At the ωB97M-V//ωB97X-D3(BJ) level, the gas-phase ion-pair formation e⁻ + SbMe2(NHMe) → SbMe2⁻ + NHMe⁺ (rearranged) + e⁻ (remark: not checked against measurements) shows a thermochemical onset at 0 K of 7.58 eV.
According to ωB97M-V//ωB97X-D3(BJ), the reaction RuOCl(g) + e⁻ → RuO⁺(g) + Cl⁻(g) + e⁻ (remark: not checked against measurements; a ground state's spin is unsure) has a thermochemical onset at 0 K of 8.41 eV.
At the CCSD(T)//ωB97X-D3(BJ) level, the gas-phase electron-impact dissociative ionization IrClBr2 + e⁻ → Br⁺ + IrClBr + 2e⁻ (remark: not checked against measurements) shows a thermochemical onset at 0 K of 13.66 eV.
At the PBE0-D3(BJ)//ωB97X-D3(BJ) level, the gas-phase DI process e⁻ + Sn(SH)2 → 2e⁻ + Sn(SH)⁺ + SH (remark: not checked against measurements) shows a thermochemical onset at 0 K of 10.15 eV.
According to r²SCAN-D4//ωB97X-D3(BJ), the gas-phase ion-pair formation e⁻ + GeMe3(CH2tBu) → GeMe2(CH2tBu)⁺ + CH3⁻ + e⁻ (remark: not checked against measurements) has a thermochemical onset at 0 K of 9.32 eV.
At the CCSD(T)//ωB97X-D3(BJ) level, the reaction AsOCl(g) + e⁻ → AsCl⁺(g) + O⁻(g) + e⁻ (remark: not checked against measurements) shows a thermochemical onset at 0 K of 12.80 eV.
At the B2GP-PLYP-D3(BJ)//ωB97X-D3(BJ) level, the gas-phase dissociative ionization e⁻ + GeMe2(NMe2) → GeMe2 + NMe2⁺ + 2 e⁻ (remark: not checked against measurements; a structure keeps a stray imaginary mode; a ground state's spin is unsure; the ion is taken intact, though it has a lower isomer) shows a thermochemical onset at 0 K of 10.90 eV.
At the CCSD(T)//ωB97X-D3(BJ) level, the gas-phase dissociative electron attachment e⁻ + Al(vinyl)Cl → AlCl + C2H3⁻ (remark: not checked against measurements) shows a thermochemical onset at 0 K of 1.10 eV.
According to r²SCAN-D4//ωB97X-D3(BJ), the gas-phase dissociative ionization e⁻ + GeMe2(NMe2) → GeMe(NMe2)⁺ + CH3 + 2 e⁻ (remark: not checked against measurements) has a thermochemical onset at 0 K of 9.13 eV.
At the r²SCAN-D4//ωB97X-D3(BJ) level, the gas-phase dissociative electron attachment e⁻ + iPr-fmd → (CH3)2CHNCH⁻ + NiPr (parent molecule: the neutral radical of the N,N'-diisopropylformamidinato ligand) (remark: not checked against measurements) shows a thermochemical onset at 0 K of 3.09 eV.
At the ωB97M-V//ωB97X-D3(BJ) level, the gas-phase dissociative ionization e⁻ + GaCl2(dmp) → GaCl(dmp)⁺ + Cl + 2 e⁻ (dmp: 3-dimethylaminopropyl) (remark: not checked against measurements) shows a thermochemical onset at 0 K of 10.22 eV.
According to CCSD(T)//ωB97X-D3(BJ), the gas-phase dissociative ionization e⁻ + TeH(vinyl) → TeH + C2H3⁺ + 2 e⁻ (remark: not checked against measurements) has a thermochemical onset at 0 K of 11.18 eV.
According to ωB97M-V//ωB97X-D3(BJ), the gas-phase electron-impact dissociative ionization Ru(OH) + e⁻ → OH⁺ + Ru + 2e⁻ (remark: not checked against measurements; an atom's spin-orbit lowering may be too small) has a thermochemical onset at 0 K of 16.43 eV.
According to B2GP-PLYP-D3(BJ)//ωB97X-D3(BJ), the gas-phase dissociative electron attachment e⁻ + Htriaz → triaz⁻ + H (parent molecule: 1,3-diisopropyltriazene, triaz: the neutral radical of the 1,3-diisopropyltriazenido ligand) (remark: not checked against measurements) has a thermochemical onset at 0 K of 1.94 eV.
According to CCSD(T)//ωB97X-D3(BJ), the appearance of V⁺ from gas-phase VF under electron impact (co-products: F + 2 e⁻) (remark: not checked against measurements) has a thermochemical onset at 0 K of 12.43 eV.
According to CCSD(T)//ωB97X-D3(BJ), Ga(NH2)⁺ formation from gas-phase GaF(NH2) (e⁻ + GaF(NH2) → Ga(NH2)⁺ + F + 2e⁻) (remark: not checked against measurements) has a thermochemical onset at 0 K of 12.09 eV.
According to r²SCAN-D4//ωB97X-D3(BJ), dissociative electron attachment to gas-phase MnBr2 yielding Br⁻ and MnBr (remark: not checked against measurements) has a thermochemical onset at 0 K of 0.61 eV.
According to PBE0-D3(BJ)//ωB97X-D3(BJ), the gas-phase dissociative electron attachment e⁻ + S(NH2)2 → H2NS⁻ + NH2 (remark: not checked against measurements) has a thermochemical onset at 0 K of 1.55 eV.
According to r²SCAN-D4//ωB97X-D3(BJ), the gas-phase electron-impact dissociative ionization SiF3(NH3) + e⁻ → F⁺ + SiF2(NH3) + 2e⁻ (remark: not checked against measurements) has a thermochemical onset at 0 K of 22.08 eV.
According to B2GP-PLYP-D3(BJ)//ωB97X-D3(BJ), the gas-phase dissociative electron attachment e⁻ + BrCl → Br⁻ + Cl (remark: not checked against measurements) has a thermochemical onset at 0 K of -1.18 eV.
At the ωB97M-V//ωB97X-D3(BJ) level, the gas-phase dissociative electron attachment e⁻ + SiBr(NMe2)3 → SiBr(NMe2)2 + NMe2⁻ (remark: not checked against measurements) shows a thermochemical onset at 0 K of 3.77 eV.
According to CCSD(T)//ωB97X-D3(BJ), the gas-phase dissociative electron attachment e⁻ + SbH2Cl → SbH2 + Cl⁻ (remark: not checked against measurements) has a thermochemical onset at 0 K of -0.35 eV.
At the r²SCAN-D4//ωB97X-D3(BJ) level, the gas-phase ion-pair formation e⁻ + SiF(NHMe) → Si(NHMe)⁺ + F⁻ + e⁻ (remark: not checked against measurements) shows a thermochemical onset at 0 K of 9.73 eV.
At the CCSD(T)//ωB97X-D3(BJ) level, the gas-phase ion-pair formation e⁻ + BH3(py) → BH2(py)⁺ + H⁻ + e⁻ (py: pyridine) (remark: not checked against measurements) shows a thermochemical onset at 0 K of 8.32 eV.
At the PBE0-D3(BJ)//ωB97X-D3(BJ) level, the gas-phase ion-pair formation e⁻ + Ti(vinyl)4 → Ti(vinyl)3⁺ + C2H3⁻ + e⁻ (remark: not checked against measurements) shows a thermochemical onset at 0 K of 8.18 eV.
At the ωB97M-V//ωB97X-D3(BJ) level, the gas-phase dissociative ionization e⁻ + MoO2Cl2(py) → MoOCl2(py) + O⁺ + 2 e⁻ (py: pyridine) (remark: not checked against measurements; a ground state's spin is unsure) shows a thermochemical onset at 0 K of 18.99 eV.
According to PBE0-D3(BJ)//ωB97X-D3(BJ), the gas-phase DI process e⁻ + Ir(CO)(PF3) → 2e⁻ + Ir(PF3)⁺ + CO (remark: not checked against measurements) has a thermochemical onset at 0 K of 10.40 eV.
At the CCSD(T)//ωB97X-D3(BJ) level, the gas-phase ion-pair formation e⁻ + IrMeF → IrF⁻ + CH3⁺ + e⁻ (remark: not checked against measurements; a ground state's spin is unsure) shows a thermochemical onset at 0 K of 10.80 eV.
At the ωB97M-V//ωB97X-D3(BJ) level, the gas-phase dissociative ionization e⁻ + W(iPr)Cl5 → WCl5⁺ + iPr + 2 e⁻ (remark: not checked against measurements) shows a thermochemical onset at 0 K of 9.51 eV.
According to PBE0-D3(BJ)//ωB97X-D3(BJ), the gas-phase dissociative ionization e⁻ + Ru(Me-amd)2 → Ru(Me-amd)⁺ + Me-amd + 2 e⁻ (Me-amd: N,N'-dimethylacetamidinato) (remark: not checked against measurements) has a thermochemical onset at 0 K of 10.04 eV.
According to B2GP-PLYP-D3(BJ)//ωB97X-D3(BJ), the gas-phase ion-pair formation e⁻ + SnH3Me → SnH2Me⁺ + H⁻ + e⁻ (remark: not checked against measurements) has a thermochemical onset at 0 K of 9.71 eV.
At the r²SCAN-D4//ωB97X-D3(BJ) level, the reaction Ru(O)H2(g) + e⁻ → Ru(O)H⁺(g) + H⁻(g) + e⁻ (remark: not checked against measurements; a ground state's spin is unsure) shows a thermochemical onset at 0 K of 11.38 eV.